Compound; Space group; Theory; Volume [Å³ per atom]
trigonal strontium copper fluoride SrCu2F6; P-31m; r2SCAN+rVV10; 14
tetragonal lanthanum platinum tin silicide LaPtSn2Si; I4mm; HISS; 23